First-principles data

A surface Zr atom (bonded to 6 O and 2 H, and to B of the adsorbate; 1.3 Å below the adsorbate-free surface's top heavy atom) beside reacted B2H6 (rearranged) on pristine (-111) facet of m-ZrO$_{2}$ (coverage 0.75 per nm²) was studied in r2SCAN on r2SCAN+rVV10 geometries (remark: other products may be lower), where its Bader charge of Zr (ground state) equals 2.62 e and its Bader charge of Zr (with the core hole, counting its charge) equals 2.65 e.